DFT results

According to DFT-r2SCAN, HfTa3C2 in P-3m1 has a calculated band gap E$_g$ of 0.00 eV.
At the DFT-r2SCAN level, Nb$_5$GaSb$_2$ in I4/mcm, no. 140 shows a calculated band gap E$_g$ of 0.00 eV.
At the phonons alone in r2SCAN, at 300 K level, Tb$_2$NiIr in P2$_1$/m, no. 11 shows a mean free path of conduction electrons at 300 K with the r2SCAN meta-GGA of 7.3 nm.
According to the Bethe-Salpeter equation (on r2SCAN's bands, from G0W0's gap), Sr14Sn3As12 in R3 has a calculated lowest dipole-allowed excitonic transition energy (using the G_0W_0 gap) of 1.65 eV.
At the r2SCAN+DMFT at 600 K with a fixed double counting level, Nb$_2$Mn$_3$Al in P6$_3$/mmc, no. 194 shows a T$_{vis}$ of a 10 nm metal film from DMFT of 16 %, a calculated paramagnetic-state gap in the dynamical mean-field theory calculation of optical properties of 0.0 eV, a conductivity spectral weight from 0 to 0.5 eV in DMFT, normalised to its band-theory value of 83 %, a DMFT absorption coefficient at 5000 nm of 27.8 per μm, a DMFT reflectance at 5000 nm of 84 % and an α$_{sol}$ (flat surface, DMFT) of 35.2 %.
According to r2SCAN+U, ZnCrP$_2$O$_7$ in P2$_1$/c, no. 14 (temperature: 300, grain: 50) (remark: without scattering by spins) has a largest principal value of the r2SCAN+U BTE lattice thermal conductivity tensor at 300 K of 3.05 W/m·K, an orientation-averaged κ$_{ph}$ at 300 K with all elements monoisotopic (Boltzmann transport, r2SCAN with a Hubbard U correction) of 2.29 W/m·K, a r2SCAN+U phonon thermal conductivity in the a direction at 300 K from Boltzmann transport theory of 2.64 W/m·K, a lattice thermal conductivity along the b axis at 300 K (BTE, r2SCAN+U) of 2.50 W/m·K and a lattice thermal conductivity along the c axis at 300 K (BTE, r2SCAN+U) of 2.29 W/m·K.
According to DFT-r2SCAN, Nb$_2$B$_3$ in Cmcm, no. 63 has an electron-phonon resistivity at 300 K along the direction of highest conductivity of 9.11 micro-ohm cm.
According to r2SCAN+rVV10, chalcopyrite MgSiAs2 in I-42d has a static ε$_r$ of 10.8.
According to DFT-r2SCAN, RbZnSn$_3$ in Cmcm, no. 63 has an intrinsic resistivity at 300 K of 20.7 micro-ohm cm.
According to r2SCAN, from the optical spectrum, Fe13Ga3 in Pm-3m has an ω$_p$,intra of 5.01 eV.
At the TASK level, Hf$_2$TiO$_6$ in Pbcn, no. 60 shows an excess of the minimum direct energy gap over E$_g$ (DFT, TASK functional) of 0.01 eV.
At the strained cells' stresses (r2SCAN+rVV10) level, CsYZnTe3 in Cmcm shows an AMSET input longitudinal modulus of 42 GPa.